Computed values

According to PBE0-D3(BJ) on r2SCAN+rVV10 geometries, one triplet O2 molecule in non-crystalline Hf2Si2O5N2 (most stable location in one simulation box, center-to-nearest-atom distance in undisturbed glass: 2.63 Å, shortest O···O contact: 2.66 Å) (remark: not checked against measurements; a learned potential made the glass; the search can miss sites where the gas takes an electron or reacts) has a dissolution energy (referenced to the free gas, negative if favorable) of 0.07 eV.
According to r2SCAN molecular dynamics, one impact of a neutral 35 eV Ar atom on rearranged form of amorphous Si3N4 with F and NH (incident along the normal, on a line that passes 1.77 Å from H 0.7 Å above the top and 1.30 Å from N at the top, slab at 0 K, depths below the host's highest atom, negative above it) (remark: one trajectory, not a mean; a learned potential made the glass) has a depth coordinate of the projectile at time 1 fs of -3.12 Å, a depth coordinate of the projectile at time 6 fs of -2.47 Å, a depth coordinate of the projectile at time 11 fs of -1.82 Å, a depth coordinate of the projectile at time 16.3 fs of -1.17 Å, a depth coordinate of the projectile at time 22.1 fs of -0.54 Å and a depth coordinate of the projectile at time 29.1 fs of 0.03 Å.
According to harmonic transition-state theory on optB88-vdW//rev-vdW-DF2, the reaction SiH2Cl2* → SiH2Cl* + Cl* on Si-terminated IrSi(011) (axes b < a < c) precovered with 5.1 F per nm² (cell cross-section 1.57 nm^2) (remark: the same calculation in rev-vdW-DF2 missed its lab check on clean surfaces' barriers; it may split as it lands; only an estimate, as no saddle converged) has a log10 of the forward rate constant in s⁻¹ at 200 °C of 3.7, a log10 of the forward rate constant in s⁻¹ at 300 °C of 5.2 and a log10 of the forward rate constant in s⁻¹ at 400 °C of 6.3.
According to rev-vdW-DF2, the reaction Ni(Me-amd)2* → Ni(CH3NC(CH3)NCH2)(Me-amd)* + H* on Al/Ni-terminated NiAl(110) precovered with 11.0 H per nm² (1.64 nm² cell, Me-amd: N,N'-dimethylacetamidinate) (remark: this method missed its lab check on clean surfaces' barriers; the clean surface was searched harder than the layer) has a TS energy shift, covered minus clean surface, gas-referenced of 0.80 eV.
According to RPBE on r2SCAN geometries, an Os substitutional on Ti in Ti3SiC2 (space group P63/mmc, #194) (lowest-energy inequivalent site) (remark: not checked against measurements) has a heat of solution of osmium (references: bulk Os and bulk Ti) of 2.08 eV.
At the LAK on r2SCAN geometries level, an O atom (bonded to 3 Ga at 1.83 to 1.98 Å) in a-Ga-Zn-O (cation ratio Ga:Zn = 2:1) (quenched sample no. 5, free of defects) (remark: such values missed their lab check; a learned potential made the glass) shows a ¹⁷O quadrupole coupling C_Q (eQV_zz/h) of 4.24 MHz.
At the DD-r2SCAN level, W at an interstitial site in monoclinic HfO2 (space group P21/c, #14) (spin-polarized, total moment 1 μB at charge state +5 and 0 μB at charge state +4) (remark: the spin is unsure; an unsure charge correction; such values missed their lab check) shows a vertical emission energy for radiative capture of an electron by the defect in charge state +5 of 3.38 eV and a vertical optical transition energy for electron ionization at q = +4 of 5.12 eV.
According to r2SCAN, R3m InGaZnO4 with Zr substituted for 4% of the In atoms (4.9×10²⁰ cm⁻³) (periodically doped crystal, Ga and Zn segregated by layer, neutral dopants, cell held at the pristine r2SCAN size and shape, no spin-orbit interaction) (remark: not checked against measurements) has a Fermi velocity relative to that of the undoped band, corrected for supercell zone folding of 0.99, a spectral weight retained by the unfolded band at E_F of 99 %, a Zr-derived fraction of the band at the Fermi level E_F of 0.2 % and a host band weight on the substitution site before doping (at the Fermi surface) of 1.2 %.
At the optB88-vdW//rev-vdW-DF2 level, the surface reaction Al(CH3)3Cl(ads) + Rh(PF3)2(ads) → Rh(CH3)(PF3)2(ads) + Al(CH3)2Cl(ads) on Rh(100) (remark: this method puts whole depositions too far uphill; a ligand is bound by another atom than usual; a bond is so stretched that an adsorbate may be little more than its pieces) shows a reaction energy relative to isolated adsorbed species, without coadsorbate interactions of -1.18 eV.
According to rev-vdW-DF2, CoCp(CO)2 adsorbed on Si-terminated CoSi2(111) precovered with 6.1 I per nm² (1.49 nm² cell) (remark: the search may have missed a lower arrangement of the layer) has a length of the longest Co-C bond within the adsorbed species of 2.11 Å, a r_max(C–C), adsorbate-internal bonds of 1.45 Å and an intramolecular C–O bond length of the adsorbed species of 1.16 Å.
At the r2SCAN+rVV10 level, a gain peak (mostly the bend of CH bonded to two C, Mo and Pt) in the infrared difference spectrum (after less before, reacting groups only, field normal to the surface, 20 cm-1 line width) of the step Pt(MeCp)Me3 → Pt(MeCp)Me2* + Me* on clean (110) surface of molybdenum (supercell cross-section 1.1 nm²) (remark: not checked against measurements; other bonds also changed, which the equation doesn't show; the product may have lower forms) shows an IR intensity increase ΔI per cell, as one line of the same peak height of 3.0 km/mol.
At the HSE06 level, Pt on Si's site next to Sn on Si's site in diamond cubic Si (space group Fd-3m) (charge -1, spin 1/2, about C1 symmetry, nucleus: Pt with 3 Si at 2.31 Å and 1 Sn at 2.56 Å, part of the defect and with the most spin) (remark: transition-metal guests' couplings missed their lab check; sensitive to the k-mesh; much of the isotropic part may be the PAW potential's error; rough, as it's sensitive to the k-mesh; the orbital term is left out, and may be large) shows an average of the three principal values of the ¹⁹⁵Pt hyperfine tensor of -249 MHz.
At the r2SCAN on HSE06 geometries level, Ti on Mg's site next to a vacancy of Mg in MgO (space group Fm-3m) (charge -2, spin 1, about C2v symmetry, nucleus: Ti with 6 O at 2.09 to 2.21 Å, part of the defect and with the most spin) shows a spin density integrated over the atom's Voronoi cell of 1.665 electrons.
According to r2SCAN+rVV10//rev-vdW-DF2, the elementary step Si3H8* → SiH3SiH2SiH2* + H* on the Si-precovered (15.8 per nm²) Si-terminated PtSi(011) surface, axes b < a < c (cell cross-section 1.58 nm^2) (remark: the same calculation in rev-vdW-DF2 missed its lab check on clean surfaces' barriers; the search may have missed a lower arrangement of the layer) has an intrinsic activation energy of the surface step, from the adsorbed reactant of 0.72 eV and an E_a,app (from the gas-phase reactant) of 0.18 eV.
At the HSE06 level, the O-Te pair (O_P–Te_P) in zinc-blende GaP (charge +1, spin 1/2, about C1 symmetry, nucleus: P with 4 Ga at 2.32 to 2.37 Å, 2.37 Å from the atom with the most spin) (remark: this charge is never the stable one; the isotropic part lacks core polarization) shows an isotropic hfcc a(³¹P) of 81.2 MHz and a ³¹P anisotropic hyperfine coupling constant b (A∥ = a + 2b) of 14.6 MHz.
According to PBEsol on HSE06 geometries, an Au substitutional on Sn in tetragonal rutile SnO2 (charge -1, spin 1, about D2h symmetry, nucleus: Sn with 6 O at 2.02 to 2.07 Å, 3.72 Å from the atom with the most spin, mean of 4 alike) (remark: the ground state is unsure) has a spin density integrated over the atom's Voronoi cell of 0.004 electrons.
At the rev-vdW-DF2//r2SCAN+rVV10 level, the reaction O-H* + CoCp(CO)2 → O-Co(CO)2* + CpH (first ligand exchange) on hydroxylated α-Al2O3(0001) surface (15.3 bridging OH nm⁻²) (periodic surface cell, 1.37 nm²) (remark: r2SCAN+rVV10 missed its lab check on barriers; includes a rearrangement after desorption) shows an overall energy barrier including desorption (largest rise from any state to a later one) of 2.52 eV.
According to HSE06 on r2SCAN+rVV10 geometries, polar orthorhombic (Pca21) HfO2 with Sr on 6.25% of the cation sites and Ta on 12.5% of the cation sites (stress-free, one quasi-random Hf26Ta4Sr2O64 cell, lowest unconstrained path found for polarization reversal in 32 formula units) (remark: not checked against measurements; the saddle is unconfirmed) has a barrier height for polarization switching of 3.4 meV per formula unit.
According to HSE06 on r2SCAN geometries, a Ga atom (bonded to 4 O; 3.85 Å from the defect) at interstitial H (charge -1; as H on metal; nearest metals Zn at 1.6 Å, Zn at 1.7 Å, In at 3.1 Å, In at 3.4 Å and Zn at 3.4 Å) in a-In–Ga–Zn–O with cation ratio In:Ga:Zn = 5:1:6 (remark: such values missed their lab check; a learned potential made the glass; usually not the lowest form at this charge; includes a lasting rearrangement of the glass; the sign means little, as η is near 1) has a C_Q(⁷¹Ga) of -14.5 MHz.
According to r2SCAN + T-matrix, N at an interstitial site in C (space group Fd-3m, #227) (defect charge of +1) (remark: not checked against measurements) has a lowest phonon resonance frequency (sharp or broad resonance) in the scattering phase shifts of 9.5 THz.
According to rev-vdW-DF2, the reaction Ru(dmbd)(CO)3* → Ru(CO)3* + dmbd* on Ru(10-15) precovered with 5.9 NH per nm² (1.69 nm² cell, dmbd: 2,3-dimethylbutadiene) (remark: this method missed its lab check on clean surfaces' barriers; the layer rearranges into a higher form than its reference, and a lower one may exist; an adsorbed state may be short-lived; the search may have missed a lower arrangement of the layer) has an intrinsic activation energy of the surface step, from the adsorbed reactant of 0.78 eV.
According to rev-vdW-DF2, a bilayer of MoSiGeN4 (N-Si-N-Mo-N-Ge-N from the bottom) on MoSi2N4 in AbBcBbA BaAcAaB stacking (site order bottom to top, uppercase = anion, coherently strained layers) (remark: not checked against measurements) has an energy of the valence band top measured from the vacuum level above of -6.017 eV and a conduction-band minimum (CBM) measured from the upper-surface vacuum level of -4.514 eV.
According to rev-vdW-DF2, the band of the symmetric W-O stretch of O bonded to three W (one mode per cell) at the reacting site after the step MoO2Cl2 → MoOCl2* + O* on clean (110) surface of tungsten (supercell cross-section 1.1 nm²) (remark: not checked against measurements; the product may have lower forms) has an IR intensity per cell with the field normal to the surface of 1.3 km/mol.
According to r2SCAN, P_C at the Si core of the vacancy-type Frank partial in SiC (space group P63mc, #186) (4H polytype, b = 1/4[0001], ξ along ⟨11-20⟩, faulted (0001) plane, lowest-energy core among those searched, 12.3 Å line length per defect) (remark: this method missed its lab check in Si) has a dislocation binding energy of the defect with charge +1, positive if attractive of 2.18 eV.